r2SCAN+rVV10 run on Ta(NMe2)5 adsorbed on bare β-Si3N4(0001), undissociated, 0.67 molecules/nm² (remark: the surface is metastable, as it has a lower form; at best metastable, as a reacted form is lower in r2SCAN+rVV10) finished: shortest bond from adsorbate Ta to surface N = 2.19 Å, shortest bond from adsorbate N to surface Si = 1.85 Å, largest change in Ta-N bond length on adsorption = 0.334 Å, largest change in C-H bond length on adsorption = 0.073 Å, largest change in C-N bond length on adsorption = 0.050 Å